DFT results

Randomly placed interstitial O atoms in TiSi (Pnma) (3.1 per 100 lattice sites) was studied in DFT (PBEsol), where its g(E_F), electronic density of states per atom at the Fermi level equals 0.34 states/(eV atom).

Within PBEsol ΔSCF on r2SCAN+rVV10 geometries, a surface In atom (bonded to 4 O, and to C of the adsorbate; 1.1 Å below the adsorbate-free surface's top heavy atom) beside intact adsorbed AlMe3 on bare amorphous InGaZnO4 (coverage 0.86 per nm²) (remark: its lab check passed, but had no case like this; one small patch, and a learned potential made the glass; at best metastable, as a reacted form is lower) is found to have a ΔBE(In 3d5/2) vs. the substrate peak of 0.03 eV.

charge-compensated Al/Sc co-doped polar orthorhombic HfO2 (Pca2_1) with Al on 6.25% and Sc on 6.25% of cation sites and vacancies on 3.12% of O sites (fully relaxed, single Hf28Al2Sc2O62 SQS) was studied in HSE06 on r2SCAN+rVV10 geometries (remark: not checked against measurements), where its calculated VBM–CBM gap (counting any defect levels) equals 5.7 eV.

the gas-phase reaction cyclo[CH2CH2CH2CH2CH2CH2CHCH] → cyclo[CH2CH2CH2CHCH2CH2CHCH] + H was studied in a collision-limit estimate on r2SCAN-D4//PBE0-D3(BJ) with Lindemann falloff (remark: not checked against measurements), where its upper bound on the rate constant as log10(k/s⁻¹), 300 °C, 100 Pa N2 equals -15.8.

(2,4-dimethylpentadienyl)(ethylcyclopentadienyl)ruthenium adsorbed on a full inhibitor layer of pyridine (bound by pyridine → C5H4N* + ½ H2; 4.5 per nm²) on pristine (100) surface of TiN (1.78 nm² of surface per supercell) was studied in optB88-vdW//r2SCAN+rVV10 (remark: not checked against measurements), where its molecular adsorption energy (negative if bound) equals -0.80 eV.

yttrium–gallium co-doped tetragonal ZrO2 (P42/nmc), on 6.25% and 6.25% of cation sites respectively, with 3.12% of O sites vacant as compensation (fully relaxed, single Zr28Y2Ga2O62 SQS) was studied in r2SCAN+rVV10, where its effective coordination number (ECN) of Y equals 7.8, its average bond length of Y equals 2.324 angstrom, its effective coordination number (ECN) of Zr equals 6.7, its average bond length of Zr equals 2.149 angstrom, its effective coordination number (ECN) of Ga equals 4.1 and its average bond length of Ga equals 1.894 angstrom.

the reaction MoH2Cp2* → MoH2(Cp)* + (Cp)* on Mo(110) precovered with 1.1 (Cp) per nm² (1.75 nm² cell) was studied in r2SCAN+rVV10//rev-vdW-DF2 (remark: the same calculation in rev-vdW-DF2 missed its lab check on clean surfaces' barriers; the barrier may be far too high, as the path may not begin at the reactant's lowest pose; the clean surface was searched harder than the layer; the clean surface's value is doubtful), where its coverage-induced shift of the transition-state energy from its clean-surface value, both relative to the gas phase equals 0.48 eV.

CaCu2P2 (I4/mmm) (r2SCAN-relaxed structure) was studied in DFT (PBEsol), where its average Fermi velocity equals 5.05 ×10⁵ m/s.

the reaction between surface-bound H2 and Cl that leaves HCl and H adsorbed on a δ-Ni2Si(100) surface terminated by nickel (Miller indices for b < a < c) was studied in RPBE//rev-vdW-DF2 (remark: only an estimate, as no saddle converged), where its reaction barrier referenced to the separately adsorbed reactants equals 1.06 eV.

Within HISS + one-dimensional multiphonon theory with HSE06 coupling, As on Si's site in β-Si3N4 (P63/m) (net spin 1 μB at charge 0 and 0 μB at charge -1, in a metastable form at charge -1) (remark: one charge is never the lowest (negative U); one vibration describes it poorly; from an extrapolated curve; other routes probably dominate; depends on where the coupling is taken; such values missed their lab check badly, and real capture can be far faster) is found to have a direct non-radiative multiphonon capture cross-section for holes at room temperature, defect initially in charge state -1 of 5.1e-24 cm².

Within harmonic transition-state theory on optB88-vdW//rev-vdW-DF2, the reaction CH3C(CH)(CH3)NH2* + O* → CH3C(C)(CH3)NH2* + OH* on the Ru(0001) surface (remark: the same calculation in rev-vdW-DF2 missed its lab check on barriers) is found to have a log10 of the site-normalized forward rate constant in s⁻¹ at unit coverages, 200 °C of -1.2, a log10 of the site-normalized forward rate constant in s⁻¹ at unit coverages, 300 °C of 1.4, a log10 of the site-normalized forward rate constant in s⁻¹ at unit coverages, 400 °C of 3.1 and a log10 of the reverse rate coefficient in s⁻¹ per surface site at 300 °C, for unit coverages of the reacting species of 2.8.

Within RPBE//rev-vdW-DF2, ScCp2Cl dechlorination (ScCp2Cl* + AlCl3* → ScCp2* + AlCl4*) over Al/Sc-terminated Al3Sc(111) (remark: further bonds break past the saddle) is found to have a reaction barrier referenced to the separately adsorbed reactants of 0.90 eV.

Within HSE06 hybrid DFT, N on O's site in amorphous In-Ga-Zn oxide (In:Ga:Zn = 2:1:3) (at an O site originally bonded to Ga at 1.86 Å, Zn at 1.95 Å, Ga at 1.95 Å) (remark: a learned potential made the glass; not checked against measurements, and a related check on crystals missed; the RPA puts such levels lower in energy; one site in one model) is found to have a transition level (+/-) below E_c of 0.71 eV.

Within one-shot HSE06 on r2SCAN+rVV10 orbitals and geometries, an unsupported 5-cation-layer Hf0.5Zr0.5O2 (111) slab cleaved from the monoclinic P21/c phase (Hf planes alternating with Zr planes, each surface with 4 excess O bound as peroxo species per 49 Å² cell) (remark: not checked against measurements; the k-mesh can miss a band edge) is found to have a bulk-referenced EA on the higher-vacuum-level side of the slab of 3.68 eV and a bulk-based EA of the surface with the lower E_vac of 3.54 eV.

Within r2SCAN-D4//ωB97X-D3(BJ), the gas-phase dissociative electron attachment e⁻ + HSCH2CH2SH → HSCHCH2SH⁻ (as loosely held pieces) + H (parent molecule: 1,2-ethanedithiol) (remark: not checked against measurements) is found to have a thermochemical threshold E_th(0 K) of 1.31 eV.

Within DFT (PBEsol), rutile TiO2 with 1 Ti replaced by Pb and 2 by Ta in a supercell of 8 formula units (lowest-energy config. found, zero-stress cell, s.g. Cm, ideal-rutile axes a ≤ b, monodomain, const. strain, 0 K) (remark: the same calculation in r2SCAN+rVV10 missed its lab check; the cell is polar, so this may be a frozen ferroelectric's response; undoped rutile TiO2 comes out much too soft) is found to have an orientationally averaged static dielectric constant of 33.0, a zero-frequency relative permittivity along a of 29.6, a total (electronic + ionic) dielectric constant along b of 29.6 and a c-axis static dielectric constant of 39.7.

Within r2SCAN on r2SCAN+rVV10 geometries, a surface O atom (bonded to Si, and to Hf of the adsorbate; accepting an H bond from O; 0.1 Å below the adsorbate-free surface's top heavy atom) beside reacted Hf(NEt2)4 (turned into C16H41HfN4 (with H from the slab, on O)) on am-SiO2 with a surface OH concentration of 4.1 per nm² (surface concentration Γ = 0.34 nm⁻²) (remark: one small patch, and a learned potential made the glass; the surface is metastable, as it has a lower form; other products may be lower) is found to have a Q_Bader of O (ground state) of -1.51 e and a Bader charge on core-ionised O, counting the hole's positive charge of -0.86 e.

monoclinic (P21/c) ZrO2 with Be on 3.12% of the cation sites and compensating vacancies on 1.56% of the O sites (stress-free, one quasi-random Zr31BeO63 cell) was studied in HSE06 on r2SCAN+rVV10 geometries (remark: not checked against measurements), where its HOMO offset relative to the polar orthorhombic Pca2_1 phase, with levels aligned at the anions equals 0.02 eV and its conduction-band offset relative to the polar Pca21 phase (anion-aligned) equals 0.04 eV.

Within ωB97M-V//r2SCAN+rVV10, single F atom adsorbed on an a-Al2O3 slab bearing 7.2 OH per square nanometre (at an adsorbate coverage of 0.90 per square nanometre) (remark: not checked against measurements; one small patch, and a learned potential made the glass; the surface is metastable, as it has a lower form; a bond of the surface opens) is found to have an energy of adsorption, negative when adsorption is favorable of -2.16 eV and an adsorption energy with respect to 1/2 F2(g) of -1.34 eV.

The band of the Si-Si stretch of SiH3 bonded to Si (one mode per cell) at the reacting site after the step Si2H6(g) → Si2H5* + H* (at the two atoms of one dimer (bare Si and bare Ge)) on otherwise H-terminated Si(001)-2×1 (computational cell 2.4 nm² in area) was studied in DFT (PBEsol) (remark: the product may have lower forms), where its mean length of the bonds involved in the stretch equals 2.338 angstrom.

the surface reaction Rh(CH3NC(CH3)NCH2)(CO)2(ads) → Rh(CO)2(ads) + CH3NC(CH3)NCH2(ads) on RhAl(110) with mixed Al/Rh termination was studied in r2SCAN+rVV10//rev-vdW-DF2 (remark: the same calculation in rev-vdW-DF2 missed its lab check), where its transition-state energy relative to the adsorbed reactant equals 0.22 eV.

A Zn atom (bonded to 4 O; 3.44 Å from the defect) at an O vacancy holding one H (charge -1; as H on metal; the missing O was bonded to 1 Ga and 3 Zn; nearest metals Zn at 1.5 Å, Zn at 1.6 Å, Zn at 1.8 Å, Zn at 2.0 Å and Zn at 3.3 Å) in amorphous gallium zinc oxide with an atomic Ga:Zn ratio of 1:2 was studied in r2SCAN meta-GGA (remark: not checked against measurements; a learned potential made the glass; metals trap two of the electrons, and in HSE06 such forms are almost never as stable as charge +1; without the cell's charged background, about 0.2 eV higher per unit of positive charge; with the core hole its sign may differ), where its initial-state chemical shift of the Zn 1s binding energy from its mean in the defect-free film equals -0.64 eV and its initial-state chemical shift of the Zn 1s XPS binding energy from the same atom's defect-free value equals -0.24 eV.

a free-standing (100) slab of tetragonal (P42/nmc) HfO2 with 8 cation layers (top and bottom surfaces each with 3 HCl added per 37 Å², Miller indices of the 3.6 × 3.6 × 5.2 Å cell) was studied in r2SCAN+rVV10 (remark: not checked against measurements), where its cation sublattice layer spacing L1–L2 (L1 at the surface, both faces averaged) equals 1.583 angstrom, its cation sublattice layer spacing L2–L3 (L1 at the surface, both faces averaged) equals 1.903 angstrom, its cation sublattice layer spacing L3–L4 (L1 at the surface, both faces averaged) equals 1.744 angstrom and its cation sublattice layer spacing L4–L5 (L1 at the surface, both faces averaged) equals 1.808 angstrom.

Within PW6B95-D3(BJ)//ωB97X-D3(BJ), the gas-phase protolysis Ir(MeCp)(cod) + HI → Ir(cod)I + MeCpH (MeCpH: 1-methylcyclopentadiene, cod: 1,5-cyclooctadiene) (remark: the same calculation in ωB97M-V missed its lab check on activation energies; the saddle lies below the separated products) is found to have a singlet TS enthalpy relative to isolated reactants (T = 298 K) of 53.6 kJ/mol.